DFT results

Ir4Si3 [R-3m]
functional: DFT (r2SCAN)
volumetric mass density: 14.21 g/cc
decomposition energy (negative if stable): 36 meV per atom
crystal binding energy relative to isolated atoms: 6.73 eV per atom
D(EF): 0.21 per eV per atom

CoCu9O5 [P2/c]
functional: r²SCAN+rVV10
K0: 125 GPa